DFT results

RPBE//r2SCAN+rVV10 gives the reaction Mg* + 2 F* + 2 Hdmae(g) → Mg vacancy + Mg(dmae)2(g) + 2 HF(g) (dmae = 2-dimethylaminoethoxide) at a top Mg atom (originally bonded to 5 F) on MgF2 surface with (110) orientation (1.58 nm² cell) (remark: r2SCAN+rVV10 missed its lab check on which materials etch) an overall reaction energy, normalized per atom removed of 4.74 eV.
RPBE//r2SCAN+rVV10 predicts that the reaction Cu* + Cl* + HNMe2(g) → Cu vacancy + Cu(NMe2)(g) + HCl(g) at a top Cu atom (originally bonded to 3 Cl) on CuCl(110) (1.60 nm² cell) (remark: r2SCAN+rVV10 missed its lab check on which materials etch; the whole slab distorted, so it may not be the real surface) has an overall reaction energy, normalized per atom removed of 2.96 eV.
r2SCAN+rVV10 predicts that the etch reaction MgO(s) + 2 HCl(g) + en(g) → MgCl2(en)(g) + H2O(g) (en = ethylenediamine) of bulk solid phase of MgO (space group Fm-3m) has an overall reaction energy, normalized per atom removed of -0.81 eV.
HSE06-D3(BJ)//r2SCAN+rVV10 predicts that the reaction Ca* + 2 F* + 2 CH3OH(g) → Ca vacancy + Ca(OCH3)2(g) + 2 HF(g) at a top Ca atom (originally bonded to 7 F) on CaF2 surface with (111) orientation (1.52 nm² cell) (remark: r2SCAN+rVV10 missed its lab check on which materials etch) has an overall reaction energy, normalized per atom removed of 7.72 eV.
ωB97M-V//r2SCAN+rVV10 predicts that the reaction Sn* + 4 F* + 2 PEt3(g) → Sn vacancy + SnF4(PEt3)2(g) at a top Sn atom (originally bonded to 6 F) on SnF4 surface with (001) orientation (1.65 nm² cell) (remark: not checked against measurements) has an overall reaction energy, normalized per atom removed of 1.52 eV.
rev-vdW-DF2//r2SCAN+rVV10 gives the reaction Ga* + 3 F* + pyridine(g) → Ga vacancy + GaF3(py)(g) (py = pyridine) at a top Ga atom (originally bonded to 5 F) on GaF3(01-12) slab at its fivefold-coordinated site (2.01 nm² cell) (remark: not checked against measurements) an overall reaction energy, normalized per atom removed of 2.06 eV.
RPBE//r2SCAN+rVV10 predicts that the reaction Fe* + 3 F* + 3 HCl(g) → Fe vacancy + FeCl3(g) + 3 HF(g) at a top Fe atom (originally bonded to 5 F) on FeF3(01-12) slab at its fivefold-coordinated site (1.33 nm² cell) (remark: r2SCAN+rVV10 missed its lab check on which materials etch) has an overall reaction energy, normalized per atom removed of 1.55 eV.
r2SCAN+rVV10 gives the reaction Co* + 2 F* + 2 CH4(g) → Co vacancy + Co(CH3)2(g) + 2 HF(g) at a top Co atom (originally bonded to 5 F) on CoF2 surface with (110) orientation (1.25 nm² cell) (remark: this method missed its lab check on which materials etch) an overall reaction energy, normalized per atom removed of 7.44 eV.
HSE06-D3(BJ)//r2SCAN+rVV10 predicts that the reaction Al* + 3 F* + iPrOH(g) → AlF2(OiPr)(g) + HF(g) at the added Al atom (originally bonded to 5 F) on α-AlF3(01-12) with a single AlF3 ad-unit (1.92 nm² cell) (remark: r2SCAN+rVV10 missed its lab check on which materials etch) has an overall reaction energy, normalized per atom removed of 3.62 eV.
rev-vdW-DF2//r2SCAN+rVV10 predicts that the reaction Ni* + 2 F* + H(Me2amd)(g) → Ni vacancy + NiF(Me2amd)(g) + HF(g) (Me2amd = N,N'-dimethylacetamidinate) at a top Ni atom (originally bonded to 5 F) on NiF2 surface with (110) orientation (1.20 nm² cell) (remark: r2SCAN+rVV10 missed its lab check on which materials etch; its electronic state is in doubt) has an overall reaction energy, normalized per atom removed of 3.65 eV.
r2SCAN+rVV10 gives the reaction Hf* + 4 F* + 3 SiH4(g) → Hf vacancy + HfH3F(g) + 3 SiH3F(g) at a top Hf atom (originally bonded to 6 F) on HfF4 surface with (-111) orientation (1.78 nm² cell) (remark: this method missed its lab check on which materials etch) an overall reaction energy, normalized per atom removed of 6.48 eV.
HSE06-D3(BJ)//r2SCAN+rVV10 predicts that the reaction Mn* + 2 Cl* + CH3SH(g) → Mn vacancy + MnCl(SCH3)(g) + HCl(g) at a top Mn atom (originally bonded to 5 Cl) on MnCl2(10-14) (1.58 nm² cell) (remark: r2SCAN+rVV10 missed its lab check on which materials etch) has an overall reaction energy, normalized per atom removed of 3.73 eV.